First-principles data

clean (0001) surface of ruthenium, reaction Ru(EtCp)2 → C14H17Ru* + H* (by C-H scission; Ru(EtCp)2 = bis(ethylcyclopentadienyl)ruthenium) at a full inhibitor layer of methanesulfonic acid (bound by MeSO3H → CH3SO3* + ½ H2; 5.7 per nm²), 1.57 nm² cell, gas at 10 Pa by transition-state theory on rev-vdW-DF2//r2SCAN+rVV10 (remark: not checked against measurements; an inhibitor lifts off the surface, over an unknown barrier; assumes that the H is carried off; includes a rearrangement of the surface; the inhibitors move aside, over an unknown barrier; with estimated vibrations) => log10 of the net rate per site in s⁻¹ at 150 °C, ignoring competing reactions -14.2, log10 of the net rate per site in s⁻¹ at 250 °C, ignoring competing reactions -11.8, log10 of the net rate per site in s⁻¹ at 350 °C, ignoring competing reactions -10.1
amorphous HfO2 with 6.7 OH per nm², reaction Ru(tmm)(CO)3 → Ru(tmm)(CO)2* + CO (Ru(tmm)(CO)3 = tricarbonyl(trimethylenemethane)ruthenium) at a full inhibitor layer of butylphosphonic acid (bound by BuPO3H2 + OH* → PC4H10O3* + H2O; 3.3 per nm²), 1.19 nm² cell, gas at 10 Pa by transition-state theory on ωB97M-V//r2SCAN+rVV10 (remark: not checked against measurements; a higher saddle may lie on the way; an unconfirmed saddle; an upper limit; assumes that the by-product leaves freely; one patch of a glass that a learned potential made; the final products' energy is unknown; with estimated vibrations) => log10 of the net rate per site in s⁻¹ at 150 °C, ignoring competing reactions -29.9, log10 of the net rate per site in s⁻¹ at 250 °C, ignoring competing reactions -24.3, log10 of the net rate per site in s⁻¹ at 350 °C, ignoring competing reactions -20.5
methylated amorphous SiO2 (a model of SiOCH), with 2.8 Si-CH3 and 1.4 OH per nm², reaction O-[C6H15Si]* + Ru(EtCp)2 → O-Ru(EtCp)* + [C6H15Si]EtCp (Ru(EtCp)2 = bis(ethylcyclopentadienyl)ruthenium) at a full inhibitor layer of butyl(dimethylamino)dimethylsilane (bound by SiMe2(nBu)(NMe2) + H* → SiC6H15* + C2H7N; 0.7 per nm²), 1.45 nm² cell, gas at 10 Pa by transition-state theory on ωB97M-V//r2SCAN+rVV10 (remark: not checked against measurements; a higher saddle may lie on the way; from a constrained structure, not a true saddle; one patch of a glass that a learned potential made; the slab may have a lower form; with estimated vibrations) => log10 of the net rate per site in s⁻¹ at 150 °C, ignoring competing reactions -41.3, log10 of the net rate per site in s⁻¹ at 250 °C, ignoring competing reactions -32.6, log10 of the net rate per site in s⁻¹ at 350 °C, ignoring competing reactions -26.9
clean (110) surface of molybdenum, reaction MoCl5 → MoCl4* + Cl* at a full inhibitor layer of p-toluidine (bound by toluidine → C7H8N* + ½ H2; 2.0 per nm²), 1.54 nm² cell, gas at 10 Pa by transition-state theory on r2SCAN+rVV10 (remark: not checked against measurements; no saddle was found; the adsorbed precursor is ionized, so this holds only at about one per cell; the inhibitors move aside, over an unknown barrier; the product can fall back, so it assumes a further step that takes 1 s; the products lie above the transition state; with estimated vibrations) => log10 of the net rate per site in s⁻¹ at 250 °C, ignoring competing reactions -2.8, log10 of the net rate per site in s⁻¹ at 400 °C, ignoring competing reactions -2.5, log10 of the net rate per site in s⁻¹ at 550 °C, ignoring competing reactions -2.2
clean (111) surface of copper, reaction Hf(NMe2)4 → Hf(NMe2)3* + NMe2* (Hf(NMe2)4 = tetrakis(dimethylamido)hafnium) at a full inhibitor layer of HCOOH (bound by HCOOH → CHO2* + ½ H2; 6.7 per nm²), 1.48 nm² cell, gas at 10 Pa by transition-state theory on rev-vdW-DF2//r2SCAN+rVV10 (remark: not checked against measurements; a lower path may exist; the inhibitors move aside, over an unknown barrier; the product can fall back, so it assumes a further step that takes 1 s; with estimated vibrations) => log10 of the net rate per site in s⁻¹ at 150 °C, ignoring competing reactions -7.4, log10 of the net rate per site in s⁻¹ at 250 °C, ignoring competing reactions -9.5, log10 of the net rate per site in s⁻¹ at 350 °C, ignoring competing reactions -10.9
amorphous Si3N4 with 4.3×10¹⁴ cm⁻² NH2 and 4.3×10¹⁴ cm⁻² NH, reaction N-H* + Ru(EtCp)(dmpd) → N-Ru(EtCp)* + Hdmpd (Ru(EtCp)(dmpd) = (2,4-dimethylpentadienyl)(ethylcyclopentadienyl)ruthenium) at a full inhibitor layer of butanal (bound by butanal → C4H8O*; 0.9 per nm²), 1.16 nm² cell, gas at 10 Pa by transition-state theory on r2SCAN+rVV10 (remark: not checked against measurements; crowded by its periodic images; from a constrained structure, not a true saddle; its edge-sharing tetrahedra may be unusually reactive; one patch of a glass that a learned potential made; the slab has a lower form; with estimated vibrations) => log10 of the net rate per site in s⁻¹ at 150 °C, ignoring competing reactions -7.6, log10 of the net rate per site in s⁻¹ at 250 °C, ignoring competing reactions -6.3, log10 of the net rate per site in s⁻¹ at 350 °C, ignoring competing reactions -5.4
non-crystalline Al2O3 with 7.2 surface OH groups per square nanometer, reaction [C5H9O2]* + Mo(CO)6 → [C5H9O2]Mo(CO)5* + CO at a full inhibitor layer of pivalic acid (bound by tBuCOOH + OH* → C5H9O2* + H2O; 3.6 per nm²), 1.11 nm² cell, gas at 10 Pa by transition-state theory on ωB97M-V//r2SCAN+rVV10 (remark: not checked against measurements; one patch of a glass that a learned potential made; the slab has a lower form; with estimated vibrations) => log10 of the net rate per site in s⁻¹ at 150 °C, ignoring competing reactions -16.0, log10 of the net rate per site in s⁻¹ at 250 °C, ignoring competing reactions -13.0, log10 of the net rate per site in s⁻¹ at 350 °C, ignoring competing reactions -10.9
bare W(110), reaction HfCp(NMe2)3 → C11H22HfN3* + H* (by C-H scission; HfCp(NMe2)3 = (cyclopentadienyl)tris(dimethylamido)hafnium) at a full inhibitor layer of isopropanol (bound by iPrOH → C3H7O* + ½ H2; 4.0 per nm²), less one molecule per cell,, 1.48 nm² cell, gas at 10 Pa by transition-state theory on optB88-vdW//r2SCAN+rVV10 (remark: not checked against measurements; a structure isn't fully relaxed; an unconfirmed saddle; assumes that the H is carried off; with estimated vibrations) => log10 of the net rate per site in s⁻¹ at 150 °C, ignoring competing reactions -8.7, log10 of the net rate per site in s⁻¹ at 250 °C, ignoring competing reactions -8.4, log10 of the net rate per site in s⁻¹ at 350 °C, ignoring competing reactions -8.1
bare (100) face of TiN, reaction [CH3O]* + Ru(EtCp)2 → EtCp* + [CH3O]Ru(EtCp) (Ru(EtCp)2 = bis(ethylcyclopentadienyl)ruthenium) at a full inhibitor layer of trimethoxy(phenyl)silane (bound by SiPh(OMe)3 → SiC8H11O2* + CH3O*; 1.1 per nm²), 1.78 nm² cell, gas at 10 Pa by transition-state theory on r2SCAN+rVV10 (remark: not checked against measurements; no saddle was found; the products lie above the transition state; with estimated vibrations) => log10 of the net rate per site in s⁻¹ at 150 °C, ignoring competing reactions -40.5, log10 of the net rate per site in s⁻¹ at 250 °C, ignoring competing reactions -32.1, log10 of the net rate per site in s⁻¹ at 350 °C, ignoring competing reactions -26.5